Within r2SCAN meta-GGA, the complex formed by fluorine on the oxygen site and the oxygen vacancy in rutile germanium dioxide (in the energetically most favorable arrangement on its migration route) (remark: the pair may not be bound; a rival form or path lies close; not checked against measurements) is found to have a relaxation volume for q = +3, EF at the VBM of 6.2 Å3 and a defect relaxation volume in charge state +3 at EF = E_CBM of 30.9 Å3.
Palladium on the copper site in θ-copper dialuminide [I4/mcm] was studied in RPBE (remark: not checked against measurements), where its relaxation volume ΔV_rel equals 4.6 Å3, its biaxial strain coefficient of the formation energy, (001) plane, tensile strain positive equals -23 meV/% and its formation energy change per unit tensile strain under [100] uniaxial stress equals -7 meV/%.